Computed values

According to B3LYP-D4/C-PCM, the aqueous oxidation of the Ge-H bond of GeH(GeH3)2-H (a cluster model of germanium) by H2O2 with NH3 (3 further explicit waters, etchant at 1 mol/L, its parts already together, one-step oxidation) (remark: this method missed its lab check; B3LYP-D4 and ωB97M-V disagree, so the saddle may be misplaced; ωB97M-V's barriers for Ge and SiGe are far above those from measured etch rates) has a free energy difference at 25 °C between the two points that fix the ωB97M-V barrier (upper minus lower) of 120.8 kJ/mol.
At the B3LYP-D4/C-PCM level, Si–C bond cleavage in the SiC or SiCO cluster model Si(CH2SiH3)F2-CH2SiH3 by F⁻ in aqueous solution (extra explicit waters: 3, etchant: 1 M, mechanism: associative) (remark: this method missed its lab check; B3LYP-D4 and ωB97M-V disagree, so the saddle may be misplaced) shows a free energy difference at 25 °C between the two points that fix the ωB97M-V barrier (upper minus lower) of 193.2 kJ/mol.
At the B3LYP-D4/C-PCM level, Si-Si bond breaking by a pair of HF molecules in water for silicon modeled as a Si(SiH3)2(OH)-SiH3 cluster (3 additional explicit water molecules, 1 M preassociated etchant, associative pathway) (remark: this method missed its lab check) shows a free energy difference at 25 °C between the two points that fix the ωB97M-V barrier (upper minus lower) of 122.5 kJ/mol.
At the B3LYP-D4/C-PCM level, the aqueous cleavage of the Ge-O bond of Ge(OH)3-OSi(OH)3 (a cluster model of SiGe's oxide) by OH⁻ (3 further explicit waters, etchant at 1 mol/L, associative path) (remark: this method missed its lab check) shows a free energy difference at 25 °C between the two points that fix the ωB97M-V barrier (upper minus lower) of 25.9 kJ/mol.
According to B3LYP-D4/C-PCM, NH3-assisted hydrolysis of the In–P bond in the InP cluster model In(OH)2(H2O)-PH2 in aqueous solution (3 extra explicit H2O, [etchant] = 1 M, hydrolysis pathway) (remark: this method missed its lab check; the metal has fewer neighbors than in many solids, so may react far more easily than its film; the metal may hold too few waters; ωB97M-V's barriers on metals are below measured ones) has a free energy difference at 25 °C between the two points that fix the ωB97M-V barrier (upper minus lower) of 105.2 kJ/mol.
According to B3LYP-D4/C-PCM, the aqueous cleavage of the Si-C bond of Si(OH)3-CH2NH2 (a cluster model of a low-k film, as made or after a plasma) by HF (extra explicit waters: 3, etchant: 1 M, mechanism: associative) (remark: this method missed its lab check) has a free energy difference at 25 °C between the two points that fix the ωB97M-V barrier (upper minus lower) of 138.7 kJ/mol.
According to B3LYP-D4/C-PCM, aqueous Al-O scission with HCl as the etching species (Al(OH)2(H2O)-OAl(OH)2(H2O) cluster for Al2O3) (reactants plus 3 explicit H2O, preformed etchant complex conc. 1 M, incoming group attaches to the metal first) (remark: this method missed its lab check; the metal has fewer neighbors than in many solids, so may react far more easily than its film; the metal may hold too few waters; ωB97M-V's barriers on metals are below measured ones; forms with a further bridge, which can be much lower, were left out) has a free energy difference at 25 °C between the two points that fix the ωB97M-V barrier (upper minus lower) of 55.3 kJ/mol.
According to B3LYP-D4/C-PCM, Si–C acid hydrolysis by H3O⁺(aq) in SiC or SiCO modeled as a Si(OH)F2-CH2SiH3 cluster (extra explicit waters: 3, etchant: 1 M, mechanism: associative) (remark: this method missed its lab check; probably too high, as the hydronium must stay beside the bond) has a free energy difference at 25 °C between the two points that fix the ωB97M-V barrier (upper minus lower) of 198.8 kJ/mol.
According to B3LYP-D4/C-PCM, F⁻-induced Si–H bond scission in the SiGe model cluster Si(GeH3)(SiH3)2–H in water (extra explicit waters: 3, etchant: 1 M, mechanism: associative) (remark: this method missed its lab check) has a free energy difference at 25 °C between the two points that fix the ωB97M-V barrier (upper minus lower) of 137.9 kJ/mol.
According to B3LYP-D4/C-PCM, the Si-N bond-breaking step in wet etching of hydrogen-rich nitride or polysilazane by aqueous HF2⁻ (cluster model SiH2(NH2)-NHSiH3) (extra explicit waters: 3, etchant: 1 M, mechanism: associative) (remark: this method missed its lab check; probably overstates the barrier, as another protonated group would leave first; ωB97M-V's Si-N barriers are far below those from measured etch rates) has a free energy difference at 25 °C between the two points that fix the ωB97M-V barrier (upper minus lower) of 49.0 kJ/mol.
At the B3LYP-D4/C-PCM level, the aqueous SiF3-OSi(OH)2F + HF + H3O⁺ reaction (Si–O cleavage, SiO2 cluster model) (3 additional explicit water molecules, 1 M preassociated etchant, associative pathway) (remark: this method missed its lab check) shows a free energy difference at 25 °C between the two points that fix the ωB97M-V barrier (upper minus lower) of 28.1 kJ/mol.
At the B3LYP-D4/C-PCM level, the Si(NH2)2(OH)-NHSiH3 + H3O⁺ acid hydrolysis reaction in water (Si–N cleavage, silicon nitride cluster model) (extra explicit waters: 3, etchant: 1 M, mechanism: associative) (remark: this method missed its lab check; probably overstates the barrier, as another protonated group would leave first; ωB97M-V's Si-N barriers are far below those from measured etch rates) shows a free energy difference at 25 °C between the two points that fix the ωB97M-V barrier (upper minus lower) of 64.2 kJ/mol.
According to B3LYP-D4/C-PCM, the aqueous cleavage of the Si-C bond of Si(OH)3-CH2OH (a cluster model of a low-k film, as made or after a plasma) by water (3 additional explicit water molecules, pure water, associative mechanism) (remark: this method missed its lab check) has a free energy difference at 25 °C between the two points that fix the ωB97M-V barrier (upper minus lower) of 180.7 kJ/mol.
At the B3LYP-D4/C-PCM level, the wet-etch step in which water, with the help of HF(aq), cleaves the B-O bond of B(OH)2-OSi(OH)3 (model cluster for borosilicate glass) (extra explicit waters: 3, etchant: 1 M, mechanism: associative) (remark: this method missed its lab check) shows a free energy difference at 25 °C between the two points that fix the ωB97M-V barrier (upper minus lower) of 46.6 kJ/mol.
At the B3LYP-D4/C-PCM level, the aqueous cleavage of the Ge-H bond of GeH(GeH3)2-H (a cluster model of germanium) by OH⁻ (6 further explicit waters, etchant at 1 mol/L, direct path with no adduct) (remark: this method missed its lab check; ωB97M-V's barriers for Ge and SiGe are far above those from measured etch rates) shows a free energy difference at 25 °C between the two points that fix the ωB97M-V barrier (upper minus lower) of 119.5 kJ/mol.
At the B3LYP-D4/C-PCM level, the aqueous cleavage of the B-O bond of B(OH)2-OSi(OH)3 (a cluster model of borosilicate glass) by HF with acetic acid (3 further explicit waters, etchant at 1 mol/L, its parts already together, associative path) (remark: this method missed its lab check) shows a free energy difference at 25 °C between the two points that fix the ωB97M-V barrier (upper minus lower) of 32.6 kJ/mol.
According to B3LYP-D4/C-PCM, Si-O scission by HF with HCl (aqueous, SiO2 modeled as the cluster Si(OH)F2-OSiH3) (3 additional explicit water molecules, 1 M preassociated etchant, associative pathway) (remark: this method missed its lab check) has a free energy difference at 25 °C between the two points that fix the ωB97M-V barrier (upper minus lower) of 48.6 kJ/mol.
At the B3LYP-D4/C-PCM level, Si–Ge bond oxidation by peracetic acid (PAA) in water for the Si(OSiH3)2(GeH3)-GeH3 cluster model of SiGe beneath its native oxide (3 additional explicit water molecules, 1 M etchant, stepwise oxidation) (remark: this method missed its lab check; ωB97M-V's barriers for Ge and SiGe are far above those from measured etch rates) shows a free energy difference at 25 °C between the two points that fix the ωB97M-V barrier (upper minus lower) of 73.4 kJ/mol.
According to B3LYP-D4/C-PCM, the aqueous cleavage of the Al-O bond of Al(OH)2(H2O)-OSi(OH)3 (a cluster model of a silicate of Al) by acid hydrolysis with H3O⁺ (3 extra explicit H2O, [etchant] = 1 M, hydrolysis pathway) (remark: this method missed its lab check; the metal has fewer neighbors than in many solids, so may react far more easily than its film; the metal may hold too few waters; ωB97M-V's barriers on metals are below measured ones; forms with a further bridge, which can be much lower, were left out) has a free energy difference at 25 °C between the two points that fix the ωB97M-V barrier (upper minus lower) of 41.3 kJ/mol.
According to B3LYP-D4/C-PCM, F⁻-assisted hydrolysis of the Ge–Si bond in Ge(SiH3)(OH)2-SiH3 (SiGe cluster model) in aqueous solution (extra explicit waters: 3, etchant: 1 M, mechanism: associative) (remark: this method missed its lab check; ωB97M-V's barriers for Ge and SiGe are far above those from measured etch rates) has a free energy difference at 25 °C between the two points that fix the ωB97M-V barrier (upper minus lower) of 147.3 kJ/mol.
According to B3LYP-D4/C-PCM, the aqueous cleavage of the Si-N bond of SiH-NH at a corner of the cage Si4(NH)6, whose other corners bear H (a cluster model of silicon nitride) by water (3 additional explicit water molecules, pure water, associative mechanism) (remark: this method missed its lab check; ωB97M-V's Si-N barriers are far below those from measured etch rates) has a free energy difference at 25 °C between the two points that fix the ωB97M-V barrier (upper minus lower) of 70.8 kJ/mol.
According to B3LYP-D4/C-PCM, the aqueous cleavage of the Ge-Ge bond of GeH2(GeH3)-GeH3 (a cluster model of germanium) by water (3 further explicit waters, in pure water, direct path with no adduct) (remark: this method missed its lab check; rough, as its top isn't a saddle; ωB97M-V's barriers for Ge and SiGe are far above those from measured etch rates) has a free energy difference at 25 °C between the two points that fix the ωB97M-V barrier (upper minus lower) of 177.2 kJ/mol.
At the B3LYP-D4/C-PCM level, the aqueous cleavage of the Al-O bond of Al(OH)2(H2O)-OAl(OH)2(H2O) (a cluster model of Al2O3) by oxalic acid (3 extra explicit H2O, [etchant] = 1 M, incoming ligand coordinates to the metal first) (remark: this method missed its lab check; the metal has fewer neighbors than in many solids, so may react far more easily than its film; the metal may hold too few waters; ωB97M-V's barriers on metals are below measured ones; forms with a further bridge, which can be much lower, were left out) shows a free energy difference at 25 °C between the two points that fix the ωB97M-V barrier (upper minus lower) of 74.5 kJ/mol.
According to B3LYP-D4/C-PCM, the aqueous oxidation of the Si-H bond of SiH-H on an edge of a ten-atom cage cut from silicon and capped with H, as on a (100) face (a cluster model of silicon) by HO2⁻ (3 further explicit waters, etchant at 1 mol/L, multistep oxidation) (remark: this method missed its lab check) has a free energy difference at 25 °C between the two points that fix the ωB97M-V barrier (upper minus lower) of 77.2 kJ/mol.
According to B3LYP-D4/C-PCM, Sn-O bond breaking by F⁻(aq) in SnO2 modeled as a Sn(OH)3-OSn(OH)3 cluster (1 further explicit water, etchant at 1 mol/L, a path on which the metal first binds the new group) (remark: this method missed its lab check; the metal has fewer neighbors than in many solids, so may react far more easily than its film; the metal may hold too few waters; with so few waters the separated reactants lie too high, so the etchant seems too reactive; ωB97M-V's barriers on metals are below measured ones; forms with a further bridge, which can be much lower, were left out) has a free energy difference at 25 °C between the two points that fix the ωB97M-V barrier (upper minus lower) of 62.0 kJ/mol.
According to B3LYP-D4/C-PCM, Si–N bond cleavage in Si(OSiH3)2(OH)-NHSiH3 (silicon oxynitride cluster model) via acid hydrolysis with H3O⁺ in water (extra explicit waters: 3, etchant: 1 M, mechanism: associative) (remark: this method missed its lab check; ωB97M-V's Si-N barriers are far below those from measured etch rates) has a free energy difference at 25 °C between the two points that fix the ωB97M-V barrier (upper minus lower) of 53.7 kJ/mol.
At the B3LYP-D4/C-PCM level, the aqueous cleavage of the Si-O bond of Si(OSiH3)3-OSiH3 (a cluster model of SiO2) by OH⁻ (3 further explicit waters, etchant at 1 mol/L, associative path) (remark: this method missed its lab check) shows a free energy difference at 25 °C between the two points that fix the ωB97M-V barrier (upper minus lower) of 68.3 kJ/mol.
According to B3LYP-D4/C-PCM, the aqueous cleavage of the Hf-O bond of Hf(OH)3-OHf(OH)3 (a cluster model of HfO2) by water (helped by NH3) (3 further explicit waters, etchant at 1 mol/L, hydrolysis) (remark: this method missed its lab check; the metal has fewer neighbors than in many solids, so may react far more easily than its film; the metal may hold too few waters; ωB97M-V's barriers on metals are below measured ones; forms with a further bridge, which can be much lower, were left out) has a free energy difference at 25 °C between the two points that fix the ωB97M-V barrier (upper minus lower) of 46.6 kJ/mol.
According to B3LYP-D4/C-PCM, the aqueous Si(OSiH3)F2-OSiH3 + H3PO4 + H3O⁺ reaction (Si–O cleavage, SiO2 cluster model) (3 additional explicit water molecules, 1 M preassociated etchant, associative pathway) (remark: this method missed its lab check) has a free energy difference at 25 °C between the two points that fix the ωB97M-V barrier (upper minus lower) of 58.2 kJ/mol.